{"compound": "tetragonal HfBaN2", "space_group": "#129", "system": "(001) surface plane, against: water", "method": "r²SCAN", "semilocal ionisation energy [eV]": 2.03, "semilocal electron affinity [eV]": 0.33}